Computed values

SrRu2O8 (R-3) by r2SCAN → crystallographic density Dx 3.97 g/cm3, decomposition energy (negative if stable) 84 meV per atom, energy of cohesion 4.66 eV per atom, density of states at the Fermi energy 0.57 per eV per atom
Ga1 Mg2 N4 P1 (Pc, monoclinic) by r2SCAN+rVV10 → crystallographic density Dx 3.89 g/cm3, decomposition energy (negative if stable) -3 meV per atom, energy of cohesion 4.74 eV per atom
Cd3TeSe2 (Cc) by r2SCAN+rVV10 → crystallographic density Dx 5.68 g/cm3, decomposition energy (negative if stable) 7 meV per atom, energy of cohesion 2.63 eV per atom
GaAl3Sb4 (P-43m) by r2SCAN+rVV10 → crystallographic density Dx 4.56 g/cm3, decomposition energy (negative if stable) 3 meV per atom, energy of cohesion 3.40 eV per atom
Ho5Pt2Te2 (Cmcm) by HSE06 → crystallographic density Dx 10.39 g/cm3, decomposition energy (negative if stable) 45 meV per atom
Sn3Se2S2 (C2/m) by optB86b-vdW → crystallographic density Dx 5.13 g/cm3, decomposition energy (negative if stable) 37 meV per atom, density of states at the Fermi energy 0.02 per eV per atom
Zr4C3 (C2/m) by r2SCAN → crystallographic density Dx 6.38 g/cm3, decomposition energy (negative if stable) 116 meV per atom, energy of cohesion 7.32 eV per atom, density of states at the Fermi energy 0.32 per eV per atom
Al8 Fe4 Lu1 (I4/mmm, tetragonal) by r2SCAN → crystallographic density Dx 5.46 g/cm3, decomposition energy (negative if stable) -30 meV per atom, energy of cohesion 4.35 eV per atom, density of states at the Fermi energy 0.45 per eV per atom
Ag6 Si2 Sr1 (P4/mmm, tetragonal) by r2SCAN → crystallographic density Dx 7.69 g/cm3, decomposition energy (negative if stable) 27 meV per atom, energy of cohesion 3.30 eV per atom, density of states at the Fermi energy 0.27 per eV per atom
Al4 O3 Sc10 (I4/mmm, tetragonal) by r2SCAN → crystallographic density Dx 3.31 g/cm3, decomposition energy (negative if stable) 52 meV per atom, energy of cohesion 5.10 eV per atom, density of states at the Fermi energy 0.59 per eV per atom
O3 Rb2 Sn2 (R3̄m, rhombohedral) by r2SCAN+rVV10 → crystallographic density Dx 4.78 g/cm3, decomposition energy (negative if stable) -53 meV per atom, energy of cohesion 4.07 eV per atom
La2 Pd6 Sb1 (C2/m, monoclinic) by r2SCAN → crystallographic density Dx 9.55 g/cm3, decomposition energy (negative if stable) 55 meV per atom, energy of cohesion 4.70 eV per atom, density of states at the Fermi energy 0.75 per eV per atom
NiTi3S6 (R-3) by r2SCAN → crystallographic density Dx 3.81 g/cm3, decomposition energy (negative if stable) -2 meV per atom, energy of cohesion 5.04 eV per atom, density of states at the Fermi energy 0.43 per eV per atom
Cu3PS4 (Pmn21) by r2SCAN+rVV10 → crystallographic density Dx 4.29 g/cm3, decomposition energy (negative if stable) -69 meV per atom, energy of cohesion 3.90 eV per atom
TlAgCdTe3 (Cm) by r2SCAN → crystallographic density Dx 6.33 g/cm3, decomposition energy (negative if stable) 33 meV per atom, energy of cohesion 2.43 eV per atom
Fe9 O24 Ti7 (P1, triclinic) by r2SCAN+U → crystallographic density Dx 4.81 g/cm3, decomposition energy (negative if stable) 9 meV per atom